First-principles data

| Formula | Space group | Case | Theory | Remark | Result |
|---|---|---|---|---|---|
| FeCo3Ga4 | #123 | Al substitutional on Ga (AlGa) (next to 4 Co and 4 Fe), 6.25% Al | GGA-PBEsol | - | density of states within about 0.4 eV of the Fermi level 0.687 states/eV per atom; spin polarisation near the Fermi level -8.08 %; net spin moment of the cell 0.551 μB; largest spin moment on one atom 0.203 μB |
| La2ScPt4Al3 | #21 | Ge substitutional on Al (GeAl) (4-fold site), 1 in 9 | r²SCAN | - | density of states within about 0.4 eV of the Fermi level 0.661 states/eV per atom |
| HfZrIr6B | #216 | - | LDA | doubtful: it includes the strain energy of another functional's geometry | energy of mixing from Zr2Ir6B and Hf2Ir6B in the Fm-3m structure 0.219 meV/atom |
| TaMnPt2 | #139 | Hf substitutional on Ta (HfTa), 1 in 9 | GGA-PBEsol | - | lattice constant a 3.870 Å; lattice constant c 7.897 Å; mean distance from the doped site to its 12 nearest neighbours 2.789 Å; change in volume per atom 0.576 % |
| Ba2Sr2Zn | - | (001) film, about 13 Å thick (on the ordered crystal's own axes), with La for the outermost Sr | HSE12s | - | work function 2.66 eV |
| Na2Li2ZrSO3 | Cm | - | HSE | - | mean distance from O to its 3 nearest neighbours 2.039 Å; mean distance from S to its 3 nearest neighbours 2.322 Å |
| Y2AuCuSi2(11-20) slab | #187 | 6.3 Å film | GGA-PBEsol | - | surface energy 1.69 J/m2 |
| Fe2Pt2Pd5 | C2/m | - | GGA-PBEsol | - | longitudinal speed of sound in a polycrystal 4.820 km/s; transverse speed of sound in a polycrystal 2.352 km/s; elastic Debye temperature 325.4 K |
| LaCo2 | #227 | Fe substitutional on Co (FeCo), 1 in 16 | r²SCAN | - | largest spin moment on one atom 2.490 μB |
| ordered Mg0.25Hg0.25Zn0.5S | #8 | - | SevenNet-l3i5 (machine-learned potential) | - | shear modulus (Hill average) 20.97 GPa; Young's modulus (Hill average) 56.17 GPa; highest zone-centre vibration of the computed cell 344.4 cm⁻¹; Poisson's ratio (Hill average) 0.340; longitudinal speed of sound in a polycrystal 4.402 km/s; transverse speed of sound in a polycrystal 2.169 km/s |
| ordered Ba0.5Sr1.5VO4 | #38 | - | r²SCAN | - | density 5.504 g/cm³; mean distance to the nearest neighbour 2.127 Å; lattice constant a 5.437 Å; lattice constant b 5.426 Å; lattice constant c 12.89 Å; mean distance from Sr to its 9 nearest neighbours 2.678 Å |
| linzhiite (iron disilicide) | - | - | PBEsol+SOC | - | density of states within about 0.4 eV of the Fermi level 0.406 states/eV per atom |
| Nb4VRu | #65 | - | GGA-PBEsol | - | formation energy -0.13 eV/atom |
| B2 ruthenium monoaluminide | - | Sb substitutional on Al (SbAl), 12.5% Sb | r²SCAN | - | lattice constant a 3.010 Å; mean distance from the doped site to its 8 nearest neighbours 2.628 Å; change in volume per atom 2.779 % |
| HfGe3Si2N8 | #160 | neutral N vacancy defect (VN) (next to 2 Ge and 2 Si), 28-atom cell, from the pure elements | r²SCAN | - | formation energy 3.61 eV |
| ZnSnSi2O7 | C2/c | - | HSE | - | calculated widest gap near the Fermi level 4.835 eV; calculated gap between filled and empty levels 4.835 eV |